DFT results

- Hf4ZrC4N in R3m, Ti substituting for Zr, 1 in 4: HSE06 electronic DOS in a window of about ±0.4 eV centered on the Fermi energy 0.118 states/eV per atom